Computed values

crystal & system & method & remark & ΔV$_{vac}$ relative to the unmodified surface, referenced to the bulk-like potential in the slab interior [eV] \\
\hline
clean rutile GeO$_{2}$(110) surface after O → 2 F exchange at 3.7 O sites per nm² & 1.07 nm² cell & RPBE//r²SCAN+rVV10 & sensitive to the slab's thickness & 0.98 \\
initially unpassivated silicon (111), 2×2 adatom model with rest atoms, after adsorbing 2.6 fluorine atoms per nm² & 1.53 nm² cell & HSE06//r²SCAN+rVV10 & a rebuilt layer, which a real surface needn't reach; r2SCAN+rVV10 missed its lab check on level shifts & 0.48 \\
0.8 HF nm⁻² adsorbed on fluorinated anatase TiO$_{2}$(001) bearing 4.7 terminal F nm⁻² & 1.28 nm² cell & HSE06//r²SCAN+rVV10 & a rebuilt layer, which a real surface needn't reach & -0.20 \\
a rearranged form of bare β-Ga2O3(010), after replacing 7.3 O per nm² by 2 F each & 1.37 nm² cell & rev-vdW-DF2//r²SCAN+rVV10 & a rebuilt layer, which a real surface needn't reach & 0.71 \\